Calculated properties

formula  space group  case  theory  result
Nb2VCr2N5  R3m  -  PBEsol+DMFT  largest lasting magnetic moment of any d shell in the paramagnetic regime 2.507 μ_B; highest instantaneous on-site magnetic moment of the d electrons 2.821 μ_B
In2B2Al3P7  R3m  on the lattice of In2B2Al3As7  HSE  calculated lowest direct band-gap energy E_dir 0.724 eV
Co3AuSn6  R-3m  -  r2SCAN+rVV10  calculated VBM–CBM gap 0.00 eV
CoPd2CuSn4  P3m1  -  PET-OMat-S (machine-learned potential)  VRH shear modulus G 28.41 GPa; Young's modulus (Voigt–Reuss–Hill average) 77.73 GPa; c11 119.7 GPa; c12 90.95 GPa; c13 79.27 GPa; c33 145.2 GPa